Simulation summary

3C-SiC (F-43m) with Mg on 6.25% of the Si sites (3.0×10²¹ cm⁻³), periodic array of neutral dopants, at the undoped r2SCAN lattice, no spin-orbit coupling by LAK on r2SCAN geometries (remark: not checked against measurements; its carriers are neither clearly free nor bound; the valence band edge is ill-defined) => calculated mean energy of the 2nd-lowest spin-minority impurity band within the band gap above the VB edge 0.51 eV, calculated band bottom of the second-lowest minority spin impurity band in the band gap above the valence band maximum 0.35 eV, calculated upper band edge of the second-lowest minority-spin defect band in the gap, relative to the valence band top 0.72 eV, occupancy of the second-lowest minority-spin band of impurity states in the forbidden gap 5 %, fraction on Mg of the second-lowest minority-spin impurity band in the band gap 5 %, proportion of the second-lowest in-gap impurity band localised on the neighbours of Mg (minority spin) 47 %
cubic BN (F-43m) doped with Cd on 1.56% of the B sites (1.3×10²¹ cm⁻³), neutral dopants in a periodic supercell, undoped r2SCAN lattice parameters, without SOC by HSE06 on r2SCAN geometries (remark: not checked against measurements; the valence band edge is ill-defined) => calculated mean energy of the 2nd-lowest spin-minority impurity band within the band gap above the VB edge 1.00 eV, calculated band bottom of the second-lowest minority spin impurity band in the band gap above the valence band maximum 0.88 eV, calculated upper band edge of the second-lowest minority-spin defect band in the gap, relative to the valence band top 1.09 eV, occupancy of the second-lowest minority-spin band of impurity states in the forbidden gap 56 %, fraction on Cd of the second-lowest minority-spin impurity band in the band gap 20 %, proportion of the second-lowest in-gap impurity band localised on the neighbours of Cd (minority spin) 43 %